Formula, Symmetry, Method, Density of states N(E) averaged over approximately EF ± 0.4 eV [states/eV per atom], DOS spin polarization near EF [%], Maximum local spin moment [μB]
Mg₄Ta₃MnN₈, R3̄m, r2SCAN, 0.254, 31.40, 3.973